According to r2SCAN+rVV10, Ge2AsSe2 (R-3m) has a net magnetic moment of 0.0 μB/atom. At the r2SCAN level, BaLaScZrO6 (C2/m) shows a net magnetic moment of 0.0 μB/atom. At the r2SCAN+U level, MgNiMnF6 (Pna21) (remark: the magnetic order is undecided) shows a net magnetic moment of 0.3 μB/atom. At the r2SCAN level, rhombohedral BaPb2 (R-3m) shows a net magnetic moment of 0.0 μB/atom. According to r2SCAN, monoclinic Li4Pd (C2/m) has a net magnetic moment of 0.0 μB/atom. At the HSE06 level, cubic RaSnO3 (Pm-3m) shows a net magnetic moment of 0.0 μB/atom. According to r2SCAN, ZrNb3N4 (P-6m2) has a net magnetic moment of 0.0 μB/atom. According to r2SCAN, YAg3In2 (P-3m1) has a net magnetic moment of 0.0 μB/atom. According to r2SCAN, tetragonal Na7As (P4/mmm) (remark: the magnetic order is undecided) has a net magnetic moment of 0.1 μB/atom. At the r2SCAN level, YIn2Ga3O9 (P63cm) shows a net magnetic moment of 0.0 μB/atom. At the PBEsol level, tetragonal ScHfCu4 (P4/mmm) shows a net magnetic moment of 0.0 μB/atom. According to r2SCAN, hexagonal ZnIn2Ga2O7 (P63mc) has a net magnetic moment of 0.0 μB/atom. At the r2SCAN level, cubic ZrCoAs (F-43m) shows a net magnetic moment of 0.0 μB/atom. According to vdW-DF-cx, orthorhombic IrTe2 (Pnma) has a net magnetic moment of 0.0 μB/atom. According to r2SCAN, RhBi3 (Im-3) has a net magnetic moment of 0.0 μB/atom. According to r2SCAN, Ca12Se3F20 (C2/m) has a net magnetic moment of 0.0 μB/atom. According to HSE06, trigonal SiBCP (P3m1) has a net magnetic moment of 0.0 μB/atom. At the r2SCAN+rVV10 level, BeAlAsSe (R3m) shows a net magnetic moment of 0.0 μB/atom. At the HSEsol level, tetragonal HgCdSi2As4 (I-4) shows a net magnetic moment of 0.0 μB/atom. According to r2SCAN+rVV10, trigonal Mg2ZrN2 (P-3m1) has a net magnetic moment of 0.0 μB/atom. According to r2SCAN+rVV10, triclinic (PH2F2)(BF4) (P1) has a net magnetic moment of 0.0 μB/atom. According to r2SCAN, rhombohedral LaRu3IrSb12 (R-3) has a net magnetic moment of 0.0 μB/atom. According to r2SCAN+rVV10, HgIn2O2IBr2 (P-1) has a net magnetic moment of 0.0 μB/atom. According to r2SCAN+rVV10, tetragonal Ga2Te5 (I4/m) has a net magnetic moment of 0.0 μB/atom. According to r2SCAN, tetragonal Zr4Ni4GaGe2P (I-42m) has a net magnetic moment of 0.0 μB/atom. According to r2SCANh, orthorhombic IrTaO4 (P21212) has a net magnetic moment of 0.0 μB/atom. At the r2SCAN level, orthorhombic YSbSe3 (Pnma) shows a net magnetic moment of 0.0 μB/atom. At the r2SCAN level, tetragonal Ag2BeSiO4 (I-4) shows a net magnetic moment of 0.0 μB/atom. According to HSE06, trigonal Rb2BaPb2UO9 (P-3c1) has a net magnetic moment of 0.0 μB/atom. At the r2SCAN level, hexagonal CaGaC3 (P6/mmm) shows a net magnetic moment of 0.0 μB/atom. According to r2SCAN, tetragonal K3Te4O12 (P4/mmm) has a net magnetic moment of 0.0 μB/atom. At the r2SCAN+rVV10 level, orthorhombic NdSb2 (Cmce) (remark: 4f moments left out) shows a net magnetic moment of 0.0 μB/atom.